1. PbSnS2 in Amm2, -1% biaxial strain in the (001) plane: r2SCAN+rVV10 (remark: doubtful) hole mass (harmonic mean over directions) 0.209 m_e
2. orthorhombic Bi1 Cu1 Te3 in Cmc21: vdW-DF3-opt2 (remark: doubtful: the gap is so narrow that the bands may be inverted) hole mass (harmonic mean over directions) 0.371 m_e
3. Ba2CaF6 in I4/mmm: PBEsol (remark: doubtful) hole mass (harmonic mean over directions) 6.541 m_e
4. Xe in Fm-3m, at 4 GPa: rVV10 hole mass (harmonic mean over directions) 0.745 m_e, shear modulus (Hill average) 10.97 GPa, Young's modulus (Hill average) 28.96 GPa, elastic constant C11 34.60 GPa, elastic constant C12 22.90 GPa
5. orthorhombic CH2ClI in Pna21, (001) biaxial strain, ε = -1%: rVV10 hole mass (harmonic mean over directions) 2.531 m_e, energy relative to the unstrained cell 0.109 meV/atom, mean in-plane stress, positive in tension -0.079 GPa
6. orthorhombic Se5 Ta2 in Pmmn, (001) biaxial strain, ε = -3%: GLLB-SC (remark: doubtful) hole mass (harmonic mean over directions) 0.599 m_e
7. Rh4P4Se3S in R3: SCAN hole mass (harmonic mean over directions) 0.383 m_e
8. rhombohedral I1 O1 Y1 in R-3m, +2.4% biaxial strain parallel to (0001), zero out-of-plane strain: LDA hole mass (harmonic mean over directions) 0.802 m_e
9. ZrGeO4 in P21/c: PBEsol hole mass (harmonic mean over directions) 1.896 m_e
10. orthorhombic In2 O3 in Cmc21, (001) biaxial strain, ε = +3%: r2SCAN+rVV10 (remark: doubtful) hole mass (harmonic mean over directions) 2.158 m_e
11. monoclinic ordered Ba0.5Sr0.5O2 in C2/m, P = 12 GPa: PBEsol hole mass (harmonic mean over directions) 2.333 m_e, shear modulus (Hill average) 55.14 GPa, Young's modulus (Hill average) 145.8 GPa, Poisson's ratio (Hill average) 0.322, longitudinal speed of sound in a polycrystal 5.934 km/s
12. monoclinic ordered Al0.5Ga0.5Te in Cm, (001) biaxial strain, ε = -3%: TM hole mass (harmonic mean over directions) 0.370 m_e
13. rhombohedral F2 H1 Na1 in R-3m: r2SCAN (remark: doubtful) hole mass (harmonic mean over directions) 4.405 m_e
14. monoclinic Ge1 O4 Ti1 in Cm: LDA+U hole mass (harmonic mean over directions) 4.441 m_e
15. orthorhombic ordered Cd0.75Mg0.25S0.5Te0.5 in Pmm2, +1.6% biaxial strain parallel to (100), zero out-of-plane strain: MS2 hole mass (harmonic mean over directions) 0.321 m_e
16. trigonal Cd1 Cs1 Fe1 H6 Rb1 in P3m1, using the CsRbMgFeH6 cell parameters: PBEsol (remark: doubtful) hole mass (harmonic mean over directions) 5.772 m_e